DFT results

Calculations on trigonal Au3Li5NaSn3 (space group P3m1, no. 156) with r²SCAN+rVV10 yield a ρ_calc of 7.91 g/cm³, a formation energy ΔE_cp relative to the most competing phases of 14 meV per atom, an atomisation energy per atom of 3.08 eV atom⁻¹ and a N(E_F) of 0.27 per eV per atom.
Calculations on SrInNb2O6 (space group Fm-3m) with r2SCAN yield a ρ_calc of 6.10 g/cm³, a formation energy ΔE_cp relative to the most competing phases of 155 meV per atom, an atomisation energy per atom of 6.07 eV atom⁻¹ and a N(E_F) of 0.19 per eV per atom.
With r²SCAN+rVV10, we obtain for orthorhombic C2F5N2Sb (space group Cmcm, no. 63) a ρ_calc of 2.83 g/cm³, a formation energy ΔE_cp relative to the most competing phases of 334 meV per atom and an atomisation energy per atom of 4.42 eV atom⁻¹.
With r2SCAN, we obtain for ZrTiN2 (space group P4/mmm) a ρ_calc of 6.35 g/cm³, a formation energy ΔE_cp relative to the most competing phases of 87 meV per atom, an atomisation energy per atom of 6.85 eV atom⁻¹ and a N(E_F) of 0.41 per eV per atom.
Calculations on spinel GeNi2O4 with r²SCAN+U yield a ρ_calc of 6.03 g/cm³ and a formation energy ΔE_cp relative to the most competing phases of -49 meV per atom.
Calculations on orthorhombic BeCuGaS4Zn (space group P222_1, no. 17) with r²SCAN+rVV10 yield a ρ_calc of 3.98 g/cm³, a formation energy ΔE_cp relative to the most competing phases of 11 meV per atom and an atomisation energy per atom of 4.03 eV atom⁻¹.
With r²SCAN+rVV10, we obtain for La6SnTe7 (space group P-1) a ρ_calc of 5.57 g/cm³, a formation energy ΔE_cp relative to the most competing phases of 98 meV per atom and an atomisation energy per atom of 5.00 eV atom⁻¹.
With r2SCAN, we obtain for orthorhombic O5PTa (space group Pnma, no. 62) a ρ_calc of 5.45 g/cm³, a formation energy ΔE_cp relative to the most competing phases of 16 meV per atom and an atomisation energy per atom of 6.45 eV atom⁻¹.